DFT results

Formula; Space group; Method; Result
intermetallic Mn₂PtPd₃Ni₆; Pmm2, #25; vdW-DF2; "density of states N(E) averaged over approximately E_F ± 0.4 eV 1.062 states/eV per atom; spin polarization ratio near the Fermi energy -38.17 %; highest spin magnetic moment among all atomic sites 3.680 μB"
Sn₂C (tin carbide); P3m1, #156; DFT (LDA); density of states N(E) averaged over approximately E_F ± 0.4 eV 0.266 states/eV per atom
Ba₂YCu₃O₈ (barium yttrium copper oxide); P4/mmm, #123; LAK; density of states N(E) averaged over approximately E_F ± 0.4 eV 0.426 states/eV per atom
NbTiAl10; R-3; DFT-r2SCAN; density of states N(E) averaged over approximately E_F ± 0.4 eV 0.437 states/eV per atom